{"formula": "C replacing O near the amorphous SiO2/amorphous InGaZnO4 interface (structural model 2)", "case": "3.4 Å from interface 2 on the amorphous InGaZnO4 side", "xc": "r2SCAN", "remark": "one site in one model; one charge is only metastable; the glass itself may hold the carrier; includes a wider rearrangement of the stack; the same calculation in HSE06 missed its lab check", "transition level above valence band of amorphous InGaZnO4 (+2/+1) [eV]": 2.13, "transition level above valence band of amorphous InGaZnO4 (+1/0) [eV]": 1.82}